| Crystal | Space group | Theory | Remark | Energy of mixing from InAlO3 and ScAlO3 in the Cm structure [meV/atom] |
|---|---|---|---|---|
| scandium indium aluminum oxide (ScInAl₂O₆) | Cm | GGA-PBEsol | doubtful: the cell and its end members may not have kept one structure | 27.60 |